First-principles data

crystal  symmetry  case  functional  remark  result
Sn3P4  P-43m  +1.6% biaxial strain in the (111) plane  AM05  -  median optical excitation energy 3.282 eV
AgY5Se8  I-4  shear strain of +3.38% between the [001] and [100] directions  N12  -  median optical excitation energy 3.960 eV; E_strained − E_unstrained 2.348 meV/atom; shear stress 0.987 GPa
TiGeO4  I-4  -  G0W0+BSE  -  median optical excitation energy 8.308 eV
monoclinic copper germanium sulfide  Cc  -  PBEsol  doubtful: it relaxed to a cell whose proportions differ from the given one's by over 8%  median optical excitation energy 2.393 eV; relative energy vs. Imm2 ordering -0.781 meV/atom
AlGa3Se3S  P3m1  under an applied pressure of 4.5 GPa  rev-vdW-DF2  -  median optical excitation energy 4.755 eV
GaAl2InAs2P2  Cm  -  r2SCAN  -  median optical excitation energy 4.682 eV
In2CuNaSe4  Fmm2  -  Hartree-Fock  -  median optical excitation energy 12.54 eV
pyrite-type GeN2  -  uniaxially strained by -2% along [111]  PBEsol  -  median optical excitation energy 7.948 eV; E_strained − E_unstrained 6.483 meV/atom; uniaxial tensile stress (negative in compression) -11.81 GPa
Mg2SiO4 (magnesium orthosilicate)  P-3m1  uniaxially strained by -2.25% along [1-100]  LAK  -  median optical excitation energy 13.66 eV
Zn4Cd2Mg6Te3Se9  Pm  -  r2SCAN  -  median optical excitation energy 5.865 eV
Aurivillius-phase barium bismuth niobate  -  -  rev-vdW-DF2  -  median optical excitation energy 5.616 eV
CaLa2ZrO6  R-3  -  MS2  -  median optical excitation energy 8.431 eV